Simulation summary

Within TM, tetragonal Ba2GaIn3Pt4 [P-4m2, No. 115] is found to have a formation energy of -0.6 eV/atom.
trigonal F6LiRbTi [P312, No. 149] was studied in vdW-DF-C09, where its formation energy equals -3.5 eV/atom.